Computed values

At the SOGGA11 level, Mg substituting for Ti in TiPt7 [C2/m] (1 in 4) (remark: doubtful: it includes the strain energy of another functional's geometry) shows a ΔE_sub of 1.12 eV.
According to LDA, C substituting for N (next to 6 Hf) in Hf2ZrTiN4 [P3m1] (1 in 16) (remark: doubtful: it includes the strain energy of another functional's geometry) has a ΔE_sub of 2.71 eV.
At the r²SCAN+SOC level, In_Pt in Pt2B (platinum boride) [P6_3/mmc] (1 out of 16) shows a ΔE_sub of -0.36 eV.
At the r²SCAN+rVV10 level, Zr_Ca in CaMgNi2In4 intermetallic [Amm2] (1 out of 4) shows a ΔE_sub of 0.38 eV.
At the PET-MAD-S 1.6 (machine-learned potential) level, Zr_Bi (site 1 of 2) in rhombohedral barium bismuthate [R-3] (1 out of 8) shows a ΔE_sub of -7.47 eV.
At the PBEsol level, Lu_La in LaTa2N4 (lanthanum tantalum nitride) [Cmcm] (1 out of 6) shows a ΔE_sub of -0.22 eV.
At the LDA level, W_V in Bi4V2O11 (bismuth vanadium oxide) [P-1] (1 out of 4) (remark: doubtful: it includes the strain energy of another functional's geometry) shows a ΔE_sub of 2.14 eV.
At the HSE06 level, Cd substituting for Si in ThSi2-type YSi2 [I41/amd] (1 in 20) shows a ΔE_sub of 0.10 eV.
At the r²SCAN+D3(BJ) level, Li_Mg (next to 1 Ca and 11 Mg) in CaMg8 intermetallic [I4/mmm] (1 out of 24) shows a ΔE_sub of -0.02 eV.
According to r2SCAN, Nb_Ta (site 2 of 4) in Ta7Mo intermetallic [P2/m] (1 out of 28) has a ΔE_sub of 0.03 eV.
At the AM05 level, Sn_Ga (10-fold site) in ScIr2Ga4 intermetallic [R-3m] (1 out of 16) (remark: doubtful: it includes the strain energy of another functional's geometry) shows a ΔE_sub of 0.51 eV.
At the r²SCAN+rVV10 level, Ir substituting for Si in Mg2SiO4 [Fd-3m] (1 in 4) shows a ΔE_sub of 10.09 eV.
At the r2SCAN level, Ir substituting for Nb in KNbO3 [Amm2] (1 in 6) (remark: doubtful) shows a ΔE_sub of 8.24 eV.
According to PBEsol, Zn_Rh in Ti2Rh intermetallic [I4/mmm] (1 out of 9) has a ΔE_sub of 1.62 eV.
According to r²SCAN+rVV10, Ta_Ti in ZrTiMoCu intermetallic [F-43m] (1 out of 8) has a ΔE_sub of 0.30 eV.
According to r2SCAN, Ru_Ir in Y4IrIn intermetallic [F-43m] (1 out of 4) has a ΔE_sub of 1.29 eV.